RPA@PBEsol//r²SCAN+rVV10 run on BCl₃ adsorbed on the amorphous HfO₂ surface carrying 6.7 OH per square nanometre, associative (non-dissociative) adsorption at 0.84 nm⁻² (remark: not checked against measurements; one small patch, and a learned potential made the glass; a bond of the surface opens) finished: adsorption energy, defined as E(adsorbate/surface) − E(surface) − E(free adsorbate) = -1.98 eV
HSE06-D3//r²SCAN+rVV10 run on GaMe3 adsorbed on dried amorphous SiO2, with strained, exposed Si and 1.4 free OH per nm², associative (non-dissociative) adsorption at 0.69 nm⁻² (remark: the same calculation in r2SCAN+rVV10 missed its lab check; one small patch, and a learned potential made the glass; the surface is metastable, as it has a lower form; at best metastable, as a reacted form is lower in r2SCAN+rVV10) finished: adsorption energy, defined as E(adsorbate/surface) − E(surface) − E(free adsorbate) = -0.78 eV
rev-vdW-DF2 run on SiF3I adsorbed on Si-terminated Mo3Si(110) (remark: this method missed its lab check) finished: energy of adsorption (negative = exothermic) = -0.49 eV, energy of formation from HF(g), SiH₄(g), HI(g) and H₂(g) = -4.92 eV
r²SCAN+rVV10 run on TiF₄ on Ir(111) with one fcc-hollow O per four surface Ir atoms in a (2×2) arrangement, associative (non-dissociative) adsorption at 0.98 nm⁻² (remark: not checked against measurements; partly dissociated, with a bond stretched by over 18%; a bond of the surface opens) finished: adsorption energy, defined as E(adsorbate/surface) − E(surface) − E(free adsorbate) = -0.85 eV
r²SCAN+rVV10 run on NH₂ adsorbate on β-phase Si₃N₄(0001) with 6.0 F and 6.0 NH per nm², associative (non-dissociative) adsorption at 0.67 nm⁻² (remark: not checked against measurements) finished: adsorption energy, defined as E(adsorbate/surface) − E(surface) − E(free adsorbate) = -0.37 eV
ωB97M-V//r²SCAN+rVV10 run on Sn(NMe2)4 adsorbed on Si(110), with one H on each top Si atom, associative (non-dissociative) adsorption at 0.80 nm⁻² (remark: not checked against measurements) finished: adsorption energy, defined as E(adsorbate/surface) − E(surface) − E(free adsorbate) = -0.70 eV
RPBE run on CO adsorbed at the bare (100) facet of TiN, associative (non-dissociative) adsorption at 0.86 nm⁻² (remark: the same calculation in r2SCAN+rVV10 missed its lab check; the program warned about an electronic state) finished: adsorption energy, defined as E(adsorbate/surface) − E(surface) − E(free adsorbate) = -0.51 eV
r²SCAN+rVV10 run on MoF₆/(2×2)-O/Ru(0001) with a quarter monolayer of hcp-site O, associative (non-dissociative) adsorption at 0.99 nm⁻² (remark: not checked against measurements; partly dissociated, with a bond stretched by over 18%) finished: adsorption energy, defined as E(adsorbate/surface) − E(surface) − E(free adsorbate) = -1.28 eV
ωB97M-V//r²SCAN+rVV10 run on (2,4-dimethylpentadienyl)(ethylcyclopentadienyl)ruthenium adsorbed on bare Cu2O(111), associative (non-dissociative) adsorption at 0.81 nm⁻² (remark: not checked against measurements; the surface is metastable, as it has a lower form) finished: adsorption energy, defined as E(adsorbate/surface) − E(surface) − E(free adsorbate) = -1.65 eV
r²SCAN+rVV10 run on SiH2(NHtBu)2 adsorbed on bare monoclinic ZrO2(-111), associative (non-dissociative) adsorption at 0.75 nm⁻² (remark: not checked against measurements) finished: adsorption energy, defined as E(adsorbate/surface) − E(surface) − E(free adsorbate) = -2.35 eV
optB88-vdW//rev-vdW-DF2 run on MoOCl4 adsorbed on Mo(321) precovered with 10.8 H per nm², 1.11 nm² cell (remark: the same calculation in rev-vdW-DF2 missed its lab check on clean surfaces; it may split as it lands) finished: energy of adsorption (negative = exothermic) = -4.98 eV, change in E_ads with respect to the pristine surface (positive = less strongly bound) = 1.81 eV
optB88-vdW//rev-vdW-DF2 run on Al(CH₃CH(CH₂)CH₃)2Cl/Al₃Sc(111) (Al/Sc termination) (remark: the same calculation in rev-vdW-DF2 missed its lab check) finished: energy of adsorption (negative = exothermic) = -2.01 eV, formation energy relative to Al(s), CH₄(g), HCl(g) and H₂(g) = 1.76 eV
r²SCAN+rVV10 run on AlMe2Cl adsorbed on bare α-Al2O3(1-102), associative (non-dissociative) adsorption at 0.82 nm⁻² (remark: not checked against measurements; counts from the monomer, though the vapour can be largely dimers) finished: adsorption energy, defined as E(adsorbate/surface) − E(surface) − E(free adsorbate) = -3.08 eV
HSE06-D3//r²SCAN+rVV10 run on Si₂Cl₆ on the clean bixbyite Y₂O₃(111) surface, associative (non-dissociative) adsorption at 0.52 nm⁻² (remark: not checked against measurements; at best metastable, as a reacted form is lower in r2SCAN+rVV10) finished: adsorption energy, defined as E(adsorbate/surface) − E(surface) − E(free adsorbate) = -2.85 eV
RPA+rSE@PBEsol//r²SCAN+rVV10 run on AlMe2Cl adsorbed on bare Si0.5Ge0.5(100), with buckled dimers (p(2×2)), associative (non-dissociative) adsorption at 0.82 nm⁻² (remark: not checked against measurements; one random arrangement of the alloy; counts from the monomer, though the vapour can be largely dimers; at best metastable, as a reacted form is lower in r2SCAN+rVV10) finished: adsorption energy, defined as E(adsorbate/surface) − E(surface) − E(free adsorbate) = -1.80 eV
RPBE-D3//r²SCAN+rVV10 run on adsorbed SOCl₂ on clean anatase-TiO₂(101), associative (non-dissociative) adsorption at 0.86 nm⁻² (remark: not checked against measurements) finished: adsorption energy, defined as E(adsorbate/surface) − E(surface) − E(free adsorbate) = -0.53 eV
r²SCAN+rVV10 run on Pt(MeCp)Me3 adsorbed on amorphous InGaZnO4 with 6.9 OH per nm², associative (non-dissociative) adsorption at 0.86 nm⁻² (remark: not checked against measurements; one small patch, and a learned potential made the glass; the surface is metastable, as it has a lower form) finished: adsorption energy, defined as E(adsorbate/surface) − E(surface) − E(free adsorbate) = -0.94 eV
rev-vdW-DF2 run on Al(CH₃)₂Cl/Cu(111) (remark: this method missed its lab check) finished: energy of adsorption (negative = exothermic) = -1.03 eV, formation energy relative to Al(s), CH₄(g), HCl(g) and H₂(g) = -0.88 eV
r²SCAN+rVV10//rev-vdW-DF2 run on H₂O on Rh(111) with 6.0 preadsorbed Cl atoms per nm², periodic surface cell of 1.01 square nanometres (remark: the same calculation in rev-vdW-DF2 missed its lab check on clean surfaces; the slab's lower magnetic state isn't used) finished: energy of adsorption (negative = exothermic) = -0.84 eV, change in E_ads with respect to the pristine surface (positive = less strongly bound) = -0.20 eV